WNbSi2 (space group #99) was studied in PBEsol, where its elastic Debye temperature equals 493.3 K.